We ran DFT (PBE) on CaScPd2 (Fm-3m) and found that its mean atomic volume is 20 Å^3/atom.

We ran r2SCAN meta-GGA on UZrSi (P4/nmm, No. 129) and found that its mean atomic volume is 19 Å^3/atom.

When ScZrO2Br2 (Pmm2, No. 25) is calculated with HSE06+D3, the mean atomic volume is 20 Å^3/atom.

When ZrBH (R-3m, No. 166) is calculated with DFT (PBEsol), the mean atomic volume is 9 Å^3/atom.

When Ni5CuSi2 (P4/mmm, No. 123) is calculated with DFT (PBE), the mean atomic volume is 11 Å^3/atom.

When CaRh2Si2 (I4/mmm, No. 139) is calculated with r2SCAN+rVV10, the mean atomic volume is 16 Å^3/atom.

We ran r2SCAN+rVV10 on Pb4Hf2Ta2O13 (Imm2, No. 44) and found that its mean atomic volume is 14 Å^3/atom.

When Tl2SiP2 (Ibam, No. 72) is calculated with r2SCAN+rVV10, the mean atomic volume is 25 Å^3/atom.

We ran DFT (PBEsol) on TiMoRu2P2 (P2_1/m, No. 11) and found that its mean atomic volume is 13 Å^3/atom.

We ran r2SCAN meta-GGA on KNbB2O6 (Cc, No. 9) and found that its mean atomic volume is 13 Å^3/atom.

We ran r2SCAN meta-GGA on AcPdGe (P-6m2, No. 187) and found that its mean atomic volume is 25 Å^3/atom.

When Cr2MnRu3Ge2 (P-4m2, No. 115) is calculated with DFT (PBEsol), the mean atomic volume is 13 Å^3/atom.